Simulation summary

With PBEsol, we obtain for the (11-20) facet of rhombohedral Ga4AlN2P3 (#160) (5.4 Å slab) a surface energy γ of 0.77 J m-2.
Calculations on K2PbSnGeSe4 (Cm) with MACE-MPA-0 (machine-learned potential) yield a heat of formation of -0.70 eV/atom.
Calculations on a two-dimensional (2D) nanosheet of orthorhombic WMoS2Se2 (#26) (N = 2 layers) with rev-vdW-DF2 yield a conduction band minimum below the vacuum level of 4.23 eV.
Calculations on orthorhombic Au3Cu (#65) with HSE06 yield a N(E) within ~0.4 eV of EF of 0.227 states/eV per atom.
With r2SCAN, we obtain for a neutral zinc-site vacancy (V_Zn) (next to 4 S) in rhombohedral Cd4Zn3S4Se3 (#160) (42-site supercell) an average nearest-neighbor outward relaxation at the defect site of 0.133 Å and a maximum change in position of a host atom of 0.266 Å.
With r²SCAN+rVV10, we obtain for a neutral silicon antisite on the cobalt site (Si_Co) in rhombohedral Co3Al3Si (#166) (28-site supercell) a N(E) within ~0.4 eV of EF of 0.408 states/eV per atom, a spin polarization near the Fermi level of 3.36 %, a total magnetic moment per cell of 4.284 Bohr magnetons and a largest on-site spin moment of 0.563 Bohr magnetons.
With rev-vdW-DF2, we obtain for orthorhombic W3SeS (#63) (remark: doubtful: it includes the strain energy of another functional's geometry) an excess enthalpy over a mechanical mixture of I4/mmm W3S2 and I4/mmm W3Se2 of 1.335 meV per atom.
With TM, we obtain for silver on the platinum site (Ag_Pt) (12-fold site) in tetragonal Sc2Pt3CuSi4 (#115) (1 in every 12 substituted) a N(E) within ~0.4 eV of EF of 0.429 states/eV per atom.
Calculations on the (11-20) facet of hexagonal MgZnGa (#187) (8.7 Å slab) with HSE06 yield a work function φ of 4.24 eV.
With r²SCAN+D3(BJ)-ATM, we obtain for silver on the zinc site (Ag_Zn) in monoclinic Zn2Sn2PAs3 (#5) (1 in every 12 substituted) a computed largest spacing between adjacent energy levels near the Fermi level of 0.492 eV and a computed E_gap (HOMO-LUMO) of 0.000 eV.
Calculations on the (001) facet of orthorhombic Ta3Al (#63) (9.3 Å slab) with r2SCAN yield an average nearest-neighbour interatomic distance of 2.763 Å, a vertical distance between the film's topmost and bottommost nuclei of 7.636 Å and a shortest nearest-neighbor distance of 2.746 Å.
Calculations on the (10-10) facet of hexagonal Y3ZnGa3Ge2 (#189) (12.2 Å slab) with HISS yield a N(E) within ~0.2 eV of EF of 0.274 states/eV per atom.
With N12, we obtain for a neutral chromium antisite on the silicon site (Cr_Si) in orthorhombic CrSi2 (#70) (36-site supercell) a total magnetic moment per cell of 2.038 Bohr magnetons and a largest on-site spin moment of 1.741 Bohr magnetons.
With TPSSh, we obtain for perovskite BiInO3 (#33) a computed Eg of 3.80 eV.
With PBEsol, we obtain for the (001) facet of tetragonal CsAgBr2 (#129) (10.1 Å slab) a computed direct band gap of 2.396 eV.
Calculations on the (11-20) facet of hexagonal ZrPtGe (#186) (8.6 Å slab) with HSE06 yield a work function φ of 4.45 eV.